Simulation summary

Ba4AgAu3As2P2 (Imm2) by HISS => calculated band gap 0.0 eV
TiMo2TaSi4 (Pmm2), +3% uniaxial strain along [010], other dimensions held by LDA => calculated band gap 0.0 eV
MoTaZn$_4$ (F$\bar{4}$3m), keeping the ZrMoZn$_4$ lattice by HSE06 => calculated band gap 0.0 eV
Ge$_4$Mo$_3$Si$_2$ (C222) by SCAN (remark: doubtful: so small a gap may close between the k-points) => calculated band gap 0.1 eV
AlAs$_4$Ga$_2$In (Pmm2), keeping the InGa$_2$AlP$_4$ lattice by PBEsol+D3(BJ) => calculated band gap 1.3 eV
MgPd$_3$Sc$_2$ (P4/mmm), under 2.5 GPa by MS-PBEl => calculated band gap 0.0 eV
Li$_2$SSe$_3$Tl$_2$ (C2) by HSEsol => calculated band gap 1.7 eV
Al5P2AsSb2 (R3m) by HSE06 => calculated band gap 1.0 eV
ZnSe (P6222) by HISS => calculated band gap 2.1 eV; vs measured: ZnSe (zincblende, F-43m): band gap 2.67 eV
1T-HfS$_2$ (P$\bar{3}$m1), +1% (0001) biaxial strain by HSE06+D3(BJ) => calculated band gap 1.6 eV; vs measured: HfS2 (P-3m1): band gap 1.96 eV (n-type)
GaInSe$_3$ (Cc) by evGW@r2SCAN => calculated band gap 2.2 eV
InPd$_9$Sb$_2$ (P$\bar{3}$m1), sheared by +2.25% between the [0001] and [1$\bar{1}$00] axes by HSE06 => calculated band gap 0.0 eV
LaNbO$_6$Sr$_2$ (C2/m) by r2SCAN => calculated band gap 3.7 eV
Hf$_2$Pt$_9$Ti (P$\bar{3}$m1), -0.75% (0001) biaxial strain by HSE06 => calculated band gap 0.0 eV
chalcopyrite As$_2$SiZn by HSE06 => calculated band gap 1.8 eV; vs measured: band gap 1.7 eV (chalcopyrite, 298 K)
PbSrTe$_2$ (R$\bar{3}$m) by HSE06 => calculated band gap 2.1 eV
MoTaW$_2$ (C2/m) by MS0 => calculated band gap 0.0 eV
AgBr$_6$Ca$_2$Li (R3), uniaxial strain ∥ [1$\bar{1}$00]: +4.5%, transverse dimensions constant by PBEsol => calculated band gap 3.0 eV
Ba$_2$O$_6$RuSc (Fm$\bar{3}$m) by HSE06 (remark: not the ground state) => calculated band gap 1.9 eV
InN$_3$Sc$_2$ (Immm), (010)-plane biaxial strain: +1.6%, cell clamped out of plane by HSE06 => calculated band gap 2.2 eV
LaOsSi$_3$ (I4mm), -3% (001) biaxial strain by r2SCAN => calculated band gap 0.0 eV
Sc$_2$Zn (I4/mmm) by LDA => calculated band gap 0.0 eV
BaO$_6$V$_2$ (C2/m) by r2SCAN => calculated band gap 3.3 eV
CrRu$_2$Si (R$\bar{3}$m) by LDA (remark: doubtful: the gap is so narrow that the bands may be crossed or inverted) => calculated band gap 0.1 eV